When rhombohedral Co₂Ir₂Ru (R3̄m) is calculated with BEEF-vdW, the calculated electronic band gap is 0.0 eV.
We ran BEEF-vdW on a neutral Cu-site vacancy (V(Cu)) in trigonal CuNi₃Co₂ (P3̄m1) (36-atom supercell, elemental reference states) (remark: doubtful: it includes the strain energy of another functional's geometry) and found that its energy of formation is 1.2 eV.
When a neutral As vacancy (site 3 of 4) in Te3As4 (C2/m) (42-atom cell, As-rich) is calculated with rev-vdW-DF2, the energy of formation is 1.6 eV.
We ran GGA-PBEsol on Fe4As3PSe4 (P1) and found that its calculated electronic band gap is 0.5 eV.
We ran HSE on the (112̄0) surface of rhombohedral SnPb₃S₃Se (R3m) (slab thickness = 6.3 Å) (remark: doubtful: the cell's symmetry or starting geometry may have kept it from a lower structure) and found that its calculated minimum direct band gap is 1.167 eV.
We ran PET-OMat-S (machine-learned potential) on orthorhombic NiAlMoW₅ (Pmm2) and found that its E_form is 0.0 eV per atom.
We ran HSE on Ag substituting for Hg in BeHgS2 (P-4m2) (1 in 8) and found that its calculated largest spacing between adjacent energy levels near the Fermi level is 1.979 eV and its calculated highest occupied to lowest unoccupied eigenvalue gap is 0.000 eV.
We ran r2SCAN+SOC on tetragonal Al₄Ir₂Ru₅CoTi₄ (I4mm) (pair in the far arrangement) (remark: doubtful: it includes the strain energy of another functional's geometry) and found that its energy change ΔE on forming the pair from isolated defects is 0.204 eV.
We ran r²SCAN on monoclinic MoTa₉ (C2/m) and found that its mean interatomic distance between tantalum and its 8 nearest neighbouring atoms is 2.850 Å.
We ran MACE-MPA-0 (machine-learned potential) on monoclinic AlYLa₂O₆ (P2₁/c) and found that its E_form is -3.5 eV per atom.
We ran BLYP on the (11-20) surface of LaYS2 (R-3m) (3.9 Å film) and found that its work function Φ is 1.8 eV.
When the (110) surface of orthorhombic AlGaNP (Pmc2₁) (slab thickness = 15.2 Å) is calculated with LDA, the calculated electronic band gap is 0.9 eV.